DFT results

hexagonal La₃CuSiSe₇ in P6₃, No. 173, point defect Mg_Cu | HSE (remark: further charges may be stable) | (+/0) CTL above the VBM: 2.23 eV | (+/0) CTL below the CBM: 0.04 eV
orthorhombic BeSiAsP in I2₁2₁2₁, No. 24, point defect Nb_Si | HSE | (+/0) CTL above the VBM: 0.40 eV | (+/0) CTL below the CBM: 1.12 eV | (0/-) CTL above the VBM: 1.29 eV | (0/-) CTL below the CBM: 0.24 eV